{"formula": "Ta₃C₂", "sg": "No. 160", "xc": "PBE", "density [g/cm³]": 14.55, "mean distance to the nearest neighbour [Å]": 2.181, "lattice constant a [Å]": 3.140, "lattice constant c [Å]": 22.73, "mean distance from the Ta site to its first shell of neighbours [Å]": 2.215}